Calculated properties

DD-RSH-CAM run on Mg3CdTe4 (P-43m), Hf on Cd's site, an ordered alloy finished: Hf–Te nearest-neighbour bond length for charge +1 = 2.82 angstrom, displacement of Hf from the lattice site in charge state +1 = 0.00 angstrom